DFT results

## Al3N2P (Cm, no. 8), neutral vacant N site (VN) (site 1 of 4), simulation box of 36 atoms
DFT (r2SCAN) results
mean outward displacement of first-shell atoms from the defect site: 0.029 angstrom
maximum displacement of a host atom from its unrelaxed position: 0.391 angstrom